DFT results

With r2SCAN+rVV10, we obtain for the reaction PH2C(CH3)3(g) → PHC(CH3)3* + H* (dissociative adsorption; PHC(CH3)3 goes to the Ga atom and H to the As atom) at two bonded surface atoms (bare Ga and bare As) on clean GaAs (110) (1.35 nm² cell) a new P-Ga bond length in the product of 2.35 Å and a new H-As bond length in the product of 1.51 Å.